Computed values

(10-14) La2 N1 S1 surface [No. 166] by DFT (PBEsol) → WF 2.12 eV
Ba7 F12 I2 [No. 139] by DFT (r2SCAN) → bulk modulus B_0 30 GPa
Cs1 K1 Li12 Na2 O16 Si4 [No. 87] by DFT (r2SCAN) → elastic shear modulus 43 GPa, elastic modulus 108 GPa
Gd1 Hg8 P15 [No. 156] by r²SCAN+rVV10 (remark: the magnetic order is undecided) → maximum on-site magnetic moment 6.98 Bohr magnetons, saturation magnetisation μ_0M_s 0.15 T, Fermi-level spin polarization magnitude 27 %, energy change from FM to the most stable non-FM ordering 0.0 meV per magnetic atom
Tl2OsO5 [P63/m] by DFT (r2SCAN) → bulk modulus B_0 27 GPa
Fe14 O33 Sr12 [No. 82] by r²SCAN+U → formation enthalpy -2.30 eV atom⁻¹
Ca1 Ru1 Sb1 [No. 129], elements: Ru and Sb by DFT (r2SCAN) → lowest Ru–Sb antisite pair formation energy 4.00 eV
C4 Tl4 Zr5 [No. 164] by DFT (r2SCAN) → formation enthalpy -0.65 eV atom⁻¹
GeTa2Te4 [P21/c] by r²SCAN+rVV10 → magnetization M 0.00 Bohr magnetons per atom
Al4 Mg1 Mn1 Te8 [No. 81] by DFT (r2SCAN) (remark: the magnetic order is undecided) → magnetization M 0.36 Bohr magnetons per atom
vanadium(V) oxide [No. 87] by DFT (r2SCAN) → computed energy gap 2.12 eV [experiment: V2O5 (Pmmn): band gap 2.2 eV (indirect)]
Ge1 Na2 O4 Zn1 [No. 82] by hybrid DFT (HSE06) → computed E_g (direct) 4.46 eV
(110) Ca3 N1 Sb1 surface [No. 63] by DFT (r2SCAN) → WF 2.49 eV
CsCl-type PdIn by DFT (LDA) → bulk modulus B_0 152 GPa
Al6 Pd2 Pt1 [No. 156] by DFT (r2SCAN) → crystallographic density D_x 6.17 g cm⁻³, E_hull (compound itself excluded from the hull) 74 meV atom⁻¹, E_coh 4.64 eV atom⁻¹, D(E_F) 0.29 per eV per atom
H4 Li1 Y1 [No. 88] by r²SCAN+U ΔSCF, scaled to measurement (remark: in a strongly distorted host) → est. first 4f-to-5d transition energy of Ce(III) in absorption 2.43 eV
As5 Bi1 O30 Ta6 [No. 81] by evGW0 → computed energy gap 3.75 eV
O8 Sn1 Ti3 [No. 3] by r²SCAN+rVV10 → bulk modulus B_0 222 GPa
(110) Cu1 S1 Se1 Tb1 surface [No. 14] by DFT (r2SCAN) → surface energy σ 0.61 J m⁻²
Au3 Hf1 [No. 59] by DFT (r2SCAN) → V/N 18.0 Å³ per atom
Hf2 Li7 N6 Sc1 [No. 162] by DFT (r2SCAN) → formation enthalpy -1.19 eV atom⁻¹
CaYSi2Te6 [R3] by DFT (r2SCAN) → V/N 33.7 Å³ per atom
Nb1 O4 V1 [No. 14] by r²SCAN+U → maximum on-site magnetic moment 1.46 Bohr magnetons, saturation magnetisation μ_0M_s 0.00 T
SbAsS3 [P21/c] by r²SCAN+rVV10 → bulk modulus B_0 20 GPa